According to HSE06-D3(BJ), the band of the O-H stretch of weakly hydrogen-bonded OH bonded to Si (the lower in wavenumber of 2 such; 2 modes per cell) at the reacting site before the step O-H* + SiMe3(NMe2) → O-SiMe3* + HNMe2 on low-cristobalite SiO2(101) (single-silanol coverage: 4.9 nm⁻²) (cell area 1.6 nm²) (remark: not checked against measurements) has an infrared intensity per cell for polarization perpendicular to the surface of 45 km/mol.